DFT results

At the r²SCAN level, R3m InGaZnO₄ with Tl substituted for 6.25% of the Ga atoms (7.7×10²⁰ cm⁻³) (non-SOC calculation, crystal with distinct Ga and Zn layers, ordered array of charge-neutral dopants, undoped lattice constants from r2SCAN) (remark: not checked against measurements) shows a number of free carriers each dopant contributes to the host bands of 0.00.

According to r²SCAN, a pair made of Hf-site W and Hf-site Si (WHf–SiHf) in m-hafnium oxide (spin magnetic moments of 0 and 1 μB in charge states +2 and +1, respectively) (remark: this method missed its lab check) has a (2+/+) thermodynamic transition level above the valence band edge of 2.56 eV and a (2+/+) thermodynamic transition level below the conduction band edge of 2.02 eV.

At the r²SCAN level, a Ga atom (bonded to 4 O; 3.77 Å from the defect) at an O vacancy (charge 0; the missing O was bonded to 2 Ga and 1 Zn; nearest metals Ga at 1.5 Å, Ga at 1.7 Å, Zn at 2.5 Å, Ga at 3.5 Å and Ga at 3.8 Å) in amorphous oxide of Ga and Zn in the atomic ratio 1:1 (remark: such values missed their lab check; a learned potential made the glass) shows a ⁷¹Ga QCC (C_Q) of 15.1 MHz and an electric field gradient asymmetry parameter of 0.51.

At the PBEsol on HSE06 geometries level, a pair made of a Mg vacancy and Mg-site Na (VMg–NaMg) in magnesium oxide (charge -1, spin 1, about C2v symmetry, nucleus: O with 4 Mg at 2.02 to 2.17 Å and 1 Na at 2.25 Å, with the most spin, mean of 2 alike) shows an isotropic part of the ¹⁷O hyperfine tensor of -10.5 MHz, an anisotropic part b of the ¹⁷O hyperfine interaction (A∥ = a_iso + 2b) of -37.0 MHz, a quadrupolar coupling constant χ of oxygen-17 of -9.12 MHz and a Voronoi spin population of the atom of 0.529 electrons.

According to r²SCAN-D4/SMD//B3LYP-D4, HF attack on a VO(OH)₂-OVO(OH)₂ cluster representing V₂O₅ with V–O bond rupture in aqueous medium (pathway other than the lowest located, new ligand first coordinates at the metal center, 3 additional waters treated explicitly, 1 molar etchant) (remark: this method missed its lab check; the metal has fewer neighbors than in many solids, so may react far more easily than its film; the metal may hold too few waters; ωB97M-V's barriers on metals are below measured ones; forms with a further bridge, which can be much lower, were left out) has a Gibbs free energy barrier at 25 °C (largest rise from the reactants or any preceding minimum) of 58.9 kJ mol⁻¹.

According to r²SCAN, W on an Al site at the Σ3 (112)[11̄0] symmetric tilt grain boundary of L1_2-ordered Al₃Sc (Γ = 1/1.64 atoms/nm²) (remark: not checked against measurements; the host has moments that may be an artifact; the cut leaves faces that lie above the crystal's plain ones) has a Rice-Wang ΔW_sep per solute, most favorable free-surface site on either side of the fracture (< 0 embrittling) of 0.57 eV, a ΔW_sep per unit area with the solute on its preferred fracture surface, at the most stable site of 0.06 J/m2 and a segregation energy at the free surface for the solute in its preferred site on either fracture surface, zero at a substitutional site in bulk Al₃Sc (negative = segregates) of -0.12 eV.

At the rev-vdW-DF2 level, the band of the bend of OH bonded to two Al and Ti (mixed with the bend of OH bonded to two Al; the 4th highest in wavenumber of 4 such; one mode per cell) at the reacting site after the step O-SiMe3* + TiCl4 → O-TiCl3* + SiMe3Cl (earlier: SiMe3(NMe2) binds at O-H and loses NMe2 as HNMe2) on hydroxylated α-Al₂O₃(0001) (15.3 bridging OH/nm²) (1.4 nm² surface cell) (remark: such values missed their lab check in r2SCAN+rVV10; the product may have lower forms) shows an ω_harm of 854 cm⁻¹.

At the harmonic transition-state theory on RPBE//rev-vdW-DF2 level, the reaction Al(C2H5)3* → Al(C2H5)2* + C2H5* on Al/Rh-terminated RhAl(110) precovered with 5.9 Cl per nm² (1.01 nm² cell) (remark: the saddle has no imaginary mode on a rigid slab; the layer rearranges into a higher form than its reference, and a lower one may exist; any barrier to entering the layer is left out; may be too fast, as any rise to the separated fragments isn't counted) shows a log10 of the reactive uptake coefficient at 300 °C, excluding site blocking by the layer of -16.3.

According to DD-PBE0 + transition-state theory with r²SCAN prefactors, hydrogen interstitial (H_i) in amorphous In-Sc oxide with In:Sc = 5:1 (site average) (remark: a learned potential made the glass; not checked against measurements; in r2SCAN it would probably ionise first at some sites) has an order of magnitude (log10) of the per-second rate of the lowest-barrier H hop among the metals at 100 °C, charge state -1 of 2.5, an order of magnitude (log10) of the per-second rate of the lowest-barrier H hop among the metals at 250 °C, charge state -1 of 5.5 and an order of magnitude (log10) of the per-second rate of the lowest-barrier H hop among the metals at 400 °C, charge state -1 of 7.2.

At the RPBE//rev-vdW-DF2 level, the surface reaction Si₃H₈_ad → SiH₃SiH₂SiH₂_ad + H_ad on Si-terminated NiSi₂(111) in the presence of 8.7 coadsorbed Cl per nm² (supercell area of 1.15 nm²) (remark: the surface itself rearranges; the layer rearranges into a higher form than its reference, and a lower one may exist; the reactant is unbound in this method, so this means little) shows an E_TS − E_IS, with the adsorbed reactant as initial state of 2.51 eV.

At the transition-state theory on r²SCAN+rVV10 level, the reaction Ge-H* + BCl3 → Ge-Cl* + BHCl2 (ligand's swap with surface hydrogen) on Ge(100)-(2×1):H, one H per surface dimer atom (1.28 nm² supercell) (remark: not checked against measurements) shows a log10 k_ads→TS (k in s⁻¹) at 300 °C of 8.3 and a log10 k_ads→TS (k in s⁻¹) at 400 °C of 8.9.

According to HSE06, an interface-adjacent H interstitial in the HfO₂/GaN(0001) heterostructure (HfO₂ on N-face GaN(0001̄), interface 2, 0.1 Å deep in the GaN, 1 N neighbours for q = +1, 2 Hf for q = -1) (remark: one site in one model) has a net magnetic moment (spin only) in charge state -1 of 0.00 μB, a closest-neighbor bond length of the H atom, to Hf, charge state -1 of 1.897 angstrom and a q_IAO(H), charge state -1 of -0.24 e.